Calculated properties

Task: estimate the r2SCAN+rVV10 result for HgCdP₄ in Pc, monoclinic.
Answer: net magnetic moment 0.0 μB/atom

Task: estimate the r2SCAN meta-GGA result for Nb₅Ge₂B in I4/mcm, tetragonal.
Answer: shear modulus 107 GPa and Young's modulus 272 GPa

Task: estimate the r2SCAN meta-GGA result for ZrTaVCo3Sn2Bi in Cm.
Answer: bulk modulus 152 GPa

Task: estimate the r2SCAN meta-GGA result for a dilute solid solution of copper in Ta₂CN in P6₃/mmc, hexagonal.
Answer: heat of solution of Cu 1.97 eV, heat of solution of Cu at saturation 1.97 eV, change of volume by one atom of Cu -0.7 Å³ and excess of the heat at saturation over that from the element 0.00 eV

Q: What does DFT (PBEsol) give for the (101) surface of Pt₂PbSb in Pmmn, orthorhombic?
A: The work function is 4.3 eV.

Task: estimate the HSEsol result for Cs₁₂Ag₆Bi₅AuCl₃₆ in P1̄, triclinic.
Answer: formation energy -1.4 eV/atom

Task: estimate the r2SCAN meta-GGA result for Cs₂CuAlCl₅F in P1̄, triclinic.
Answer: volume 33 Å³/atom

Task: estimate the r2SCAN meta-GGA result for WReO₆ in P6/mmm, hexagonal (remark: the magnetic order is undecided).
Answer: net magnetic moment 0.0 μB/atom

Q: What does r2SCAN meta-GGA give for L12 ZrPt3 in Pm-3m?
A: The shear modulus is 111 GPa and the Young's modulus is 288 GPa.

Task: estimate the r2SCAN+rVV10 result for K₃VSe₄ in P2₁2₁2₁, orthorhombic.
Answer: net magnetic moment 0.0 μB/atom

Task: estimate the r2SCAN+rVV10 result for Ni₂Co₂Se₅ in P6₃/mmc, hexagonal.
Answer: exfoliation energy 40.0 meV/Å² and exfoliation energy without the dispersion term 16.1 meV/Å²

As measured, InTe (Fm-3m) has a bulk modulus of 69.7 GPa (6-coordinate).
Q: What does r2SCAN+rVV10 give for NaCl-type InTe?
A: The bulk modulus is 49 GPa.

Task: estimate the HSE06 hybrid DFT result for InSbO₄ in P2/c, monoclinic.
Answer: computed band gap 2.9 eV

Q: What does r2SCAN+U give for Ca₂Co₃O₈ in P1̄, triclinic?
A: The formation energy is -1.7 eV/atom.

Task: estimate the r2SCAN meta-GGA result for Lu₁₅In₄TiN₂₀ in R3m, rhombohedral.
Answer: net magnetic moment 0.0 μB/atom

Task: estimate the r2SCAN meta-GGA result for FeGaSiO5 in Pnma.
Answer: volume 12 Å³/atom

Q: What does r2SCAN+rVV10 give for Ge₃Si in P4̄m2, tetragonal?
A: The density is 4.67 g/cm³, the energy above competing phases is 8 meV/atom and the cohesive energy is 4.24 eV/atom.

Q: What does r2SCAN meta-GGA give for MgIr₂O₆ in P321, trigonal?
A: The net magnetic moment is 0.0 μB/atom.

Q: What does r2SCAN meta-GGA give for Ca₅Cu₂Ga₂As₄S₂ in R3̄m, rhombohedral?
A: The electronic permittivity by r2SCAN is 9.65.

Q: What does HSE06 hybrid DFT give for CsKO in P213?
A: The computed least direct gap is 2.64 eV and the computed band gap with spin-orbit coupling is 2.63 eV.

Task: estimate the DFT (PBEsol) result for the (112) surface of Ta₃Re₂ in I4/mmm, tetragonal.
Answer: surface energy 3.5 J/m2

Q: What does r2SCAN+rVV10 give for (H2S)(As4S4) in P-1 (no spin)?
A: The formation energy is -0.2 eV/atom.

Task: estimate the vdW-DF-cx result for BiSbS4 in Cmc21.
Answer: net magnetic moment 0.0 μB/atom

Q: What does r2SCAN meta-GGA give for K₃SrCaY₃Mn₄O₁₆ in Pm, monoclinic?
A: The volume is 12 Å³/atom.